First-principles data

Calculations on Co2Pt3Si10 [I4/mmm, No. 139] (at 4.5 GPa) with DFT-PBEsol yield a calculated band gap of 0.00 eV.